Calculated properties

Calculations on hexagonal ZrNi2Cu3 (space group P6/mmm) with HSE06 yield a density of states within about 0.2 eV of the Fermi energy of 0.413 states/eV per atom.

With PBEsol+SOC, we obtain for cubic TiCoCuGa (space group F-43m) (at 4 GPa) a density of states within about 0.2 eV of the Fermi energy of 0.905 states/eV per atom.

Calculations on rhombohedral ZnGeSe3 (space group R-3) with LDA (remark: doubtful: it relaxed to a cell whose proportions differ from the given one's by over 8%) yield a density of states within about 0.2 eV of the Fermi energy of 0.127 states/eV per atom, a G_H of 15.67 GPa, a modulus of elasticity (Hill average) of 42.00 GPa, an elastic stiffness c11 of 131.3 GPa, an elastic stiffness c12 of 57.17 GPa and an elastic stiffness c13 of 20.37 GPa.

Calculations on orthorhombic ZrTiTa2Mo6 (space group Amm2) (-1% biaxial strain in the (001) plane) with OFR2 yield a density of states within about 0.2 eV of the Fermi energy of 0.854 states/eV per atom.

Calculations on orthorhombic HfZrTa2N4 (space group Pmm2) with HSE06 yield a density of states within about 0.2 eV of the Fermi energy of 0.215 states/eV per atom.

Calculations on rhombohedral In4AlPSb4 (space group R3m) with PBEsol+D3(BJ) yield a density of states within about 0.2 eV of the Fermi energy of 0.042 states/eV per atom.

With BEEF-vdW, we obtain for orthorhombic PtPd3 (space group Pmm2) a density of states within about 0.2 eV of the Fermi energy of 2.373 states/eV per atom and an average Fermi velocity of 1.999 10⁵ m/s.

Calculations on TiHf2NbC2 (space group Pm) with PBEsol yield a density of states within about 0.2 eV of the Fermi energy of 0.586 states/eV per atom, a G_H of 66.20 GPa, a modulus of elasticity (Hill average) of 174.9 GPa, an isotropically averaged Drude plasma energy of 3.680 eV, a ⟨ρλ⟩ (orientational average) of 13.56 10⁻¹⁶ Ω m² and a Poisson's ratio from the Hill-averaged bulk and shear moduli of 0.321.

Calculations on orthorhombic GePb3C3Sn (space group Amm2) with vdW-DF-cx yield a density of states within about 0.2 eV of the Fermi energy of 0.165 states/eV per atom.

Calculations on HfCoGe2 (space group P4/nmm) (+4.5% biaxial strain in the (110) plane, other dimensions held) with LDA yield a density of states within about 0.2 eV of the Fermi energy of 0.587 states/eV per atom.

Calculations on rhombohedral MoPd4 (space group R-3m) (+0.75% biaxial strain in the (0001) plane) with r2SCAN yield a density of states within about 0.2 eV of the Fermi energy of 1.248 states/eV per atom, an E_strain of 2.156 meV per atom and an average in-plane stress (σ_xx + σ_yy)/2 (tensile > 0) of 2.932 GPa.

Calculations on tetragonal MgAu2Ga (space group P4/mmm) with TM yield a density of states within about 0.2 eV of the Fermi energy of 0.281 states/eV per atom.